DFT results

Formula, Symmetry, Theory, Result
tetragonal Cu₅Zn₄Ga, P4/mmm, r²SCAN, real part of the dielectric function at 633 nm -8.0; imaginary relative permittivity (2nk) at 633 nm 8.6
orthorhombic CaPt₅B₂, Immm, r²SCAN, PDOS(E_F) of calcium 3d orbitals per eV per atom of Ca 0.10; PDOS(E_F) of platinum 5d orbitals per eV per atom of Pt 0.28; PDOS(E_F) of boron 2p orbitals per eV per atom of B 0.20
monoclinic phosphorus pentachloride, C2/m, r2SCAN+rVV10, V/N 24.8 Å³ per atom
tetragonal TiFeAs, P4/nmm, r²SCAN, G-modulus 69.0 GPa; Young's modulus of elasticity 179 GPa; negative ratio of transverse to axial strain 0.30; theoretical density 6.90 g/cm³; bulk modulus −V(∂P/∂V) 149 GPa; universal anisotropy index A^U 0.91
CaLaZn2Si2, P-3m1, r²SCAN, PDOS(E_F) of calcium 3d orbitals per eV per atom of Ca 0.42; PDOS(E_F) of lanthanum 5d orbitals per eV per atom of La 1.19; PDOS(E_F) of lanthanum 4f orbitals per eV per atom of La 0.070; PDOS(E_F) of zinc 3d orbitals per eV per atom of Zn 0.008; PDOS(E_F) of silicon 3p orbitals per eV per atom of Si 0.14
V2RuB2, P4/mbm, r²SCAN, Ru NQCC (absolute value) 118 MHz; highest nuclear quadrupole resonance frequency of ruthenium 35.4 MHz; zz component of the B electric-field-gradient tensor in its principal axis system 0.13 ×10²¹ V/m²; asymmetry parameter of the electric field gradient at B 0.09; B NQCC (absolute value) 0.126 MHz; highest nuclear quadrupole resonance frequency of boron 0.063 MHz
monoclinic Sr₂RhAg₂, C2/m, r²SCAN, per-atom electron population of the occupied Rh(4d) states 9.0; mean energy of the filled rhodium 4d states measured from the Fermi level -1.35 eV; per-atom electron population of the occupied Ag(4d) states 9.9; mean energy of the filled silver 4d states measured from the Fermi level -4.83 eV
monoclinic Bi₂MnScO₆, C2/c, r2SCAN+U, E(VB) − E(VB−1) in the spin channel of the valence-band maximum 0.01 eV
tetragonal Y₂CuZn₇, P4̄m2, r²SCAN, volume-normalized absorption cross section of a small nanosphere in water (400–700 nm) 29 μm²/μm³; volume-normalized absorption cross section of a small nanosphere in water (700–1350 nm) 2.9 μm²/μm³
monoclinic CsRbK₂I₄, P2/m, r2SCAN+rVV10, V/N 47.6 Å³ per atom
orthorhombic NiIrSn₂, Pnnm, r²SCAN, CIE 1976 lightness 77; a* value 0.00; CIELAB b* 9; C* value in CIELAB color space 9
triclinic CoV₃(PO₄)₄, P1, r2SCAN+U, m(Co) -2.57 μ_B